Simulation summary

We ran r²SCAN on MgAu2Al in P4/mmm, No. 123 and found that its elastic constant C11 is 183 GPa, its elastic constant C12 is 62.0 GPa, its elastic constant C13 is 106 GPa, its elastic constant C33 is 132 GPa, its elastic constant C44 is 54.1 GPa and its elastic constant C66 is 14.8 GPa. We ran r²SCAN+rVV10 on Sr2BiAlTe5 in Cmc2_1, No. 36 and found that its B/G is 1.95, its longitudinal sound velocity v_L is 3.23 km/s, its sound velocity v_T (shear mode) is 1.78 km/s, its mean sound velocity v_m is 1.98 km/s, its characteristic Debye temperature Θ is 183 K and its theoretical minimum κ_L is 0.36 W m⁻¹ K⁻¹.